Computed values

Within Meep, on r2SCAN, AlMoFe2 (space group Fm-3m, cubic) is found to have a photomask dense-line image contrast of 94.7 % and a two-pitch best-focus delta of the mask of 7.9 nm. Bi3OSe3 (space group P63/m) was studied in Meep, on r2SCAN, where its photomask dense-line image contrast equals 95.7 % and its two-pitch best-focus delta of the mask equals 15.6 nm. Within Meep, on r2SCAN, Ni7Al (space group I4/mmm) is found to have a photomask dense-line image contrast of 94.1 % and a two-pitch best-focus delta of the mask of 9.5 nm. Within Meep, on r2SCAN, Ni4Co4Fe (space group I4/mmm, tetragonal) is found to have a photomask dense-line image contrast of 95.0 % and a two-pitch best-focus delta of the mask of 9.3 nm.